Computed values

Formula	System	Functional	Result
Nd-doped zinc-blende AlN (4.17% of cations replaced)	no applied stress, one SQS realization with cell contents Al46Nd2N48	r2SCAN+rVV10	Bader charge of Al (average) 2.49 e; Bader charge of Nd (average) 1.82 e; Bader charge of N (average) -2.46 e
cubic zinc-blende AlN with 12.5% of the cations substituted by Zn and 4.17% by W	no applied stress, one SQS realization with cell contents Al40Zn6W2N48	r2SCAN+rVV10	Bader charge of Al (average) 2.49 e; Bader charge of Zn (average) 1.07 e; Bader charge of W (average) 2.48 e; Bader charge of N (average) -2.31 e
Zn-Hf co-doped h-BN-like Al0.67Sc0.33N (4.17% Zn, 4.17% Hf of cation sites), constrained to be planar	no applied stress, one SQS realization with cell contents Al28Sc16Hf2Zn2N48	r2SCAN+rVV10	Bader charge of Al (average) 2.51 e; Bader charge of Sc (average) 1.88 e; Bader charge of Hf (average) 2.35 e; Bader charge of Zn (average) 1.08 e; Bader charge of N (average) -2.23 e
planar-constrained hexagonal h-AlN doped with Zr on 6.25% of cation sites and charge-balanced by 2.08% cation vacancies	film constrained in plane to the (0001) net of the wurtzite phase, equibiaxial strain -2%, alloy modeled by one Al44Zr3N48 SQS	r2SCAN+rVV10	Bader charge of Al (average) 2.52 e; Bader charge of Zr (average) 2.30 e; Bader charge of N (average) -2.46 e
(Zn, Ti)-codoped Al0.67Sc0.33N in the rocksalt structure (8.33% and 8.33% of cation sites, respectively)	no applied stress, one SQS realization with cell contents Al24Sc16Ti4Zn4N48	r2SCAN+rVV10	Bader charge of Al (average) 2.52 e; Bader charge of Sc (average) 1.89 e; Bader charge of Zn (average) 1.15 e; Bader charge of Ti (average) 2.08 e; Bader charge of N (average) -2.16 e
cubic zinc-blende AlN with 8.33% of the cations substituted by B and 8.33% by La	no applied stress, one SQS realization with cell contents Al40B4La4N48	r2SCAN+rVV10	Bader charge of Al (average) 2.48 e; Bader charge of La (average) 1.80 e; Bader charge of B (average) 2.19 e; Bader charge of N (average) -2.40 e
monoclinic (P21/c) Hf0.5Zr0.5O2 with Al on 3.12% of the cation sites and P on 3.12% of the cation sites	stress-free, one quasi-random Hf15Zr15AlPO64 cell	r2SCAN+rVV10	Bader charge of Al (average) 2.60 e; Bader charge of Hf (average) 2.72 e; Bader charge of Zr (average) 2.68 e; Bader charge of P (average) 3.86 e; Bader charge of O (average) -1.37 e
zinc blende AlN with Ga on 4.17% of the cation sites and Gd on 4.17% of the cation sites	stress-free, one quasi-random Al44Ga2Gd2N48 cell	r2SCAN+rVV10	Bader charge of Al (average) 2.49 e; Bader charge of Gd (average) 1.85 e; Bader charge of Ga (average) 1.62 e; Bader charge of N (average) -2.43 e